Computed values

At the HISS level, H_i near the Al2O3/GaN(0001) interface (3.5 Å into GaN from interface 2, N face (000-1) of GaN against Al2O3, bonded to 1 N at charge +1 and to 3 Ga at charge -1) (remark: one site in one model; its depth differs with its charge; the same calculation in HSE06 missed its lab check) shows a thermodynamic charge-state transition energy (+1/-1) from the valence band top of GaN of 3.50 eV.

At the rev-vdW-DF2//r²SCAN+rVV10 level, the reaction O-Co(C5H5)* + H2O + H2O → O-Co(OH)* + CpH + H2O (co-reactant's ligand exchange; following O-H* + CoCp2 → O-Co(C5H5)* + CpH; the grafted Co is bonded to one O and one OH of the surface) on α-cristobalite SiO2(101) with 4.9 single silanols per nm² (1.63 nm² cell) (remark: r2SCAN+rVV10 missed its lab check on barriers; a spin crossing wasn't calculated; the reference surface isn't in its lowest form; the reference surface relaxed to a lower form) shows a ΔE‡ (from the adsorbed state) of 0.76 eV, a ΔE‡ measured from the infinitely separated reactants of -0.73 eV, an energy barrier of the reverse surface reaction, from adsorbed products of 0.72 eV and an E_a,overall incl. desorption (largest energy increase from any state to a later one) of 2.03 eV.

According to r²SCAN-D4/SMD//B3LYP-D4 with no outer waters, the aqueous conversion of [Hf(C2O4)(OH)3(H2O)]⁻ (distorted octahedral, singlet, ligand bound by 2 carboxyl O) to [Hf(C2O4)(OH)3]⁻ (trigonal bipyramidal, singlet, ligand bound by 2 carboxyl O) (balanced by liquid water; ligand, in any protonation state: oxalate) (remark: not checked against measurements) has a standard Gibbs free energy change at 25 °C of 20.2 kJ/mol.

According to HISS, F occupying the oxygen site in amorphous 2:1:1 In-Ga-Zn oxide (E_F − E_CBM = 0, vs. ½F2 and ½O2) (remark: a learned potential made the glass; not checked against measurements; the sites that gave a value needn't be typical; some sites trap no further electrons; some of its traps are shallow in r2SCAN, and may ionise in a larger cell) has a standard deviation of the defect formation energy across sites (q = -1) of 1 eV.